Calculated properties

elementary step HCOOH* → HCOO* + H* on C2H5-covered Ru(10-15) with 5.9 preadsorbed C2H5 per nm², 1.35 nm² surface supercell by RPBE//rev-vdW-DF2 (remark: the layer has a lower arrangement that the search missed; the layer rearranges into a higher form than its reference, and a lower one may exist; the search may have missed a lower arrangement of the layer; any barrier to entering the layer is left out) → transition-state energy relative to the gas-phase reactant 1.18 eV
the reaction RuO4* → RuO3* + O* on Ru/Si-terminated CsCl-type RuSi(110) precovered with 6.2 Cl per nm², 0.97 nm² cell by optB88-vdW//rev-vdW-DF2 (remark: the same calculation in rev-vdW-DF2 missed its lab check on clean surfaces' barriers; the saddle has no imaginary mode on a rigid slab; the surface itself rearranges; the layer rearranges into a higher form than its reference, and a lower one may exist; the search may have missed a lower arrangement of the layer) → transition-state energy relative to the gas-phase reactant -4.37 eV, difference in gas-referenced transition-state energy between the covered and clean surfaces (covered − clean) -0.18 eV
SiH2Cl2* scission to SiHCl2* + H* on Si-terminated RhSi (011) (MnP structure type, axis convention b < a < c) precovered by 10.1 F nm⁻², 1.58 nm² surface supercell by rev-vdW-DF2 (remark: this method missed its lab check on clean surfaces' barriers; the layer has a lower arrangement that the search missed; the surface itself rearranges; counts from the reactant's rearranged layer; may include a further rebuilding of the surface; any barrier to entering the layer is left out) → transition-state energy relative to the gas-phase reactant -0.32 eV
elementary step Mo(C6H6)2* → Mo(C6H6)* + C6H6* over Mo(321) in the presence of 6.6 preadsorbed CO species per nm², 1.67 nm² surface supercell by r2SCAN+rVV10//rev-vdW-DF2 (remark: the same calculation in rev-vdW-DF2 missed its lab check on clean surfaces' barriers; the saddle has no imaginary mode on a rigid slab; a lower path may have been missed) → transition-state energy relative to the gas-phase reactant -3.22 eV